Calculated properties

MoNi2 (I4/mmm) by r²SCAN+rVV10 (remark: doubtful: it includes the strain energy of another functional's geometry) => formation energy from the elements 0.03 eV atom⁻¹
InSb5Te9 (No. 8) by LDA (remark: doubtful: it includes the strain energy of another functional's geometry) => formation energy from the elements -0.14 eV atom⁻¹
Co2Cu4AgAl (No. 25) by PBEsol => formation energy from the elements 0.06 eV atom⁻¹
Ti3IrO (No. 63) by SevenNet-0 (machine-learned potential) (remark: doubtful: it relaxed to a cell whose proportions differ from the given one's by over 8%) => formation energy from the elements -1.33 eV atom⁻¹